| Compound | Symmetry | Case | Functional | Result |
|---|---|---|---|---|
| EuTa2O6 | Pnma | temperature: 300 | Boltzmann equation in the hybrid HSE06 | average frequency-normalised phonon broadening at room temperature at the HSE06 level 2.1 %; κC/(κP + κC) at room temperature (phonon BTE, HSE06) 10.94 % |
| Y2RhAg | Fm-3m | (111) surface | DFT (PBEsol) | γ_surf 1.23 J/m² |
| WRu2 | Cmcm | - | r2SCAN meta-GGA | magnetic moment per atom 0.00 μB/atom |
| Ba2PbSbO6 | R-3 | - | r2SCAN, for the best-conducting or the mean polarisation | photon energy at which the imaginary part of the interband dielectric function reaches 1 (highest-conductivity polarization or polarization average) 2.71 eV; lowest plasmon resonance energy (max-conductivity or avg. polarization) 1.25 eV |